Calculations on La1 Sn1 in No. 63 (+3% shear strain between [100] and [010]) with r2SCAN meta-GGA yield a mean distance to the closest neighbouring atom of 3.187 Å, a shortest La–neighbor distance in the first coordination shell of 3.331 Å and a longest La bond length in the first coordination shell of 3.641 Å. With r2SCAN meta-GGA, we obtain for V6RuCo in Pm-3 (+1% uniaxial strain along [001], other dimensions held) a mean distance to the closest neighbouring atom of 2.400 Å, a shortest Co–neighbor distance in the first coordination shell of 2.616 Å and a longest Co bond length in the first coordination shell of 2.637 Å. Calculations on Sc2InSbO6 in R3 (on the lattice of Sc2BiSbO6) with r2SCAN meta-GGA yield a mean distance to the closest neighbouring atom of 2.107 Å and an average of the 3 shortest interatomic distances from the In site of 2.264 Å. Calculations on Mo2 Nb2 Ta1 W6 in No. 8 (-3% biaxial strain in the (100) plane, other dimensions held) with r2SCAN meta-GGA yield a mean distance to the closest neighbouring atom of 2.680 Å, a shortest Mo–neighbor distance in the first coordination shell of 2.668 Å and a longest Mo bond length in the first coordination shell of 2.756 Å.